Q: What does r²SCAN give for Cm2B4O9 in P-1?
A: The largest spin moment within a sphere is 6.45 μB.

Task: estimate the r²SCAN result for ZrNb$_{3}$Mn$_{8}$ in #8.
Answer: largest spin moment within a sphere 3.16 μB

Q: What does r²SCAN give for FePd2Au3 in P-1?
A: The largest spin moment within a sphere is 3.45 μB.

Task: estimate the r²SCAN+U+rVV10 result for (VO)$_{2}$(SeO$_{3}$)$_{2}$·5H$_{2}$O in #15.
Answer: largest spin moment within a sphere 0.72 μB, mean spin splitting in the top 1 eV of filled states 0.006 eV and mean spin splitting in the bottom 1 eV of empty states 0.010 eV

Task: estimate the r²SCAN+U result for Pu(NO$_{2}$)$_{3}$ in #160.
Answer: largest spin moment within a sphere 4.52 μB

Q: What does r²SCAN+U give for LaMnF$_{7}$ in #14?
A: The largest spin moment within a sphere is 2.49 μB and the best other order less best altermagnet is -0.4 meV per magnetic atom.

Task: estimate the r²SCAN result for PdPtF$_{5}$ in #15.
Answer: largest spin moment within a sphere 1.01 μB and best other order less best altermagnet -89 meV per magnetic atom

Task: estimate the r²SCAN result for Ti$_{8}$Mo$_{2}$Mn in #12.
Answer: largest spin moment within a sphere 3.55 μB

Task: estimate the r²SCAN+U+rVV10 result for Cd$_{3}$MnCl$_{8}$ in #166.
Answer: largest spin moment within a sphere 4.52 μB

Task: estimate the r²SCAN result for Mg$_{3}$MnTa$_{2}$N$_{6}$ in #12.
Answer: largest spin moment within a sphere 3.96 μB

Task: estimate the r²SCAN result for Gd$_{2}$Mn$_{2}$O$_{5}$S$_{2}$ in #139.
Answer: largest spin moment within a sphere 6.89 μB

Q: What does r²SCAN+U give for Ba$_{2}$MnNbO$_{6}$ in #15?
A: The largest spin moment within a sphere is 3.39 μB and the best other order less best altermagnet is -19 meV per magnetic atom.